{"compound": "V₂Ru (101̄1)", "space_group": "P3̄m1", "system": "10.7 Å thick film", "method": "HSE06 hybrid DFT", "E_vac − E_F [eV]": 3.93}
{"compound": "Ni₂CuSn₄ (101̄1)", "space_group": "R3̄m", "system": "10.7 Å thick film", "method": "HSE12s", "E_vac − E_F [eV]": 4.43}
{"compound": "ZrAu₂Ga (110)", "space_group": "Fm3̄m", "system": "4.6 Å thick film", "method": "TASK", "E_vac − E_F [eV]": 3.79}
{"compound": "VTa₂NbC₄ (112̄0)", "space_group": "R3̄m", "system": "7.7 Å thick film", "method": "HSE06 hybrid DFT", "E_vac − E_F [eV]": 3.87}
{"compound": "Pd₈CuSi₂ (001)", "space_group": "Immm", "system": "17.1 Å thick film", "method": "DFT (PBEsol)", "E_vac − E_F [eV]": 5.12}
{"compound": "MgTi₄InN₂ (112̄0)", "space_group": "P6̄m2", "system": "7.6 Å thick film", "method": "DFT-LDA", "E_vac − E_F [eV]": 3.16}
{"compound": "RhAu4", "system": "(101) film, about 10 Å thick ({531} on the underlying cubic axes), with Pt for the outermost Au", "method": "r2SCAN meta-GGA", "E_vac − E_F [eV]": 5.51}
{"compound": "YRu2GeSi", "space_group": "I4mm", "system": "(100) surface, 8.3 Å film", "method": "r2SCAN meta-GGA", "E_vac − E_F [eV]": 4.41}
{"compound": "ZrAgAl (112̄0)", "space_group": "P6̄m2", "system": "11.2 Å thick film", "method": "r²SCAN+rVV10+SOC", "E_vac − E_F [eV]": 4.36}
{"compound": "NiCu3Al3", "space_group": "R3m", "system": "(11-20) surface, 4.0 Å film", "method": "HSEsol", "E_vac − E_F [eV]": 4.49}
{"compound": "CaZn₂Al₂ (110)", "space_group": "P4/nmm", "system": "6.2 Å thick film", "method": "OFR2", "E_vac − E_F [eV]": 3.71}
{"compound": "V₃B₃C (001)", "space_group": "Cmcm", "system": "5.9 Å thick film", "method": "optB88-vdW", "E_vac − E_F [eV]": 4.89}
{"compound": "MgY₂CoO₆ (112̄0)", "space_group": "R3̄", "system": "8.1 Å thick film", "method": "DFT (PBEsol)", "E_vac − E_F [eV]": 5.60}
{"compound": "TiPd2Zn3", "space_group": "P4mm", "system": "(110) surface, 6.7 Å film", "method": "DFT-LDA", "E_vac − E_F [eV]": 4.39}
{"compound": "Sc₄Zr₅ (101)", "space_group": "I4/mmm", "system": "8.1 Å thick film", "method": "MGGAC", "E_vac − E_F [eV]": 3.25}
{"compound": "MnCuGa", "system": "(112̄0) slab, approximately 8 Å thick, with Ag on the outermost Cu sites", "method": "r2SCAN meta-GGA", "E_vac − E_F [eV]": 4.65}
{"compound": "FeIr2", "space_group": "C2/m", "system": "(001) surface, 12.1 Å film", "method": "HSE12s", "remark": "not the ground state; doubtful", "E_vac − E_F [eV]": 5.03}
{"compound": "CaAuBi2", "space_group": "I4/mmm", "system": "(100) surface, 11.7 Å film", "method": "HSE06 hybrid DFT", "E_vac − E_F [eV]": 3.95}
{"compound": "Y₃AgZn₂ (110)", "space_group": "P4/mmm", "system": "10.0 Å thick film", "method": "vdW-DF2", "E_vac − E_F [eV]": 3.75}
{"compound": "Co4PtNi2", "space_group": "R3m", "system": "(11-20) surface, 5.1 Å film", "method": "r2SCAN meta-GGA", "E_vac − E_F [eV]": 4.59}
{"compound": "V4N3", "system": "(100) film, about 8 Å thick", "method": "r2SCAN meta-GGA", "E_vac − E_F [eV]": 3.41}
{"compound": "SrMg₂Y (110)", "space_group": "P4/mmm", "system": "8.4 Å thick film", "method": "r²SCAN+SOC", "E_vac − E_F [eV]": 3.14}
{"compound": "ThNiAl", "space_group": "P-62m", "system": "(10-10) surface, 18.0 Å film", "method": "rVV10", "E_vac − E_F [eV]": 3.28}
{"compound": "ZrCuSi₂ (100)", "space_group": "P4/nmm", "system": "7.4 Å thick film", "method": "DFT (PBEsol)", "E_vac − E_F [eV]": 4.39}